{"compound": "the reaction Ru(chd)(CO)3* → Ru(cyclo[CH2CHCHCHCHCH])(CO)3* + H* on Ru(0001) precovered with 7.5 NH per nm²", "system": "1.59 nm² cell, chd: 1,3-cyclohexadiene", "method": "harmonic transition-state theory on RPBE//rev-vdW-DF2", "remark": "a lower path, on which other bonds change too, may exist; may be too fast, as any rise to the separated fragments isn't counted; the reactant is unbound in this method, so this means little", "log10 of the forward rate coefficient in s⁻¹ at 200 °C": -8.7, "log10 of the forward rate coefficient in s⁻¹ at 300 °C": -4.7, "log10 of the forward rate coefficient in s⁻¹ at 400 °C": -1.9}